crystal, space group, system, method, remark, result
NaAsSe2, R-3m, -, RPA@r²SCAN, doubtful: it includes the strain energy of another functional's geometry, formation energy from the elements -0.58 eV atom⁻¹
Ga3AlNAs3, Amm2, -, SCAN+rVV10, doubtful: it includes the strain energy of another functional's geometry, formation energy from the elements -0.24 eV atom⁻¹
Cu2CdPbS2Se2, Fmm2, on the lattice of Cu2CdVS2Se2, r²SCAN, -, mean distance to the closest neighbouring atom 2.316 Å; mean Pb-site bond distance (CN = 4) 2.561 Å
AlBN2, P-4m2, at 7.5 GPa, r²SCAN, -, change in cell volume -2.534 %
Sc-Y-In-Ga compound ScYInGa, P4mm, on the lattice of LaYInGa, r²SCAN, -, room-temperature resistivity 57.5 μΩ-cm
MgZnHgO3, P2/m, "+2% uniaxial strain along [001], other dimensions held", r²SCAN, -, total (electronic + ionic) dielectric constant 15.4
ordered Hg0.8Zn0.2S, I-4m2, +0.5% uniaxial strain along [100], HSE, -, V/N 24.7 A^3/atom
Sb4O2S2TeSe, Cm, -, SevenNet-0+D3(BJ) (machine-learned potential), -, formation energy from the elements -0.62 eV atom⁻¹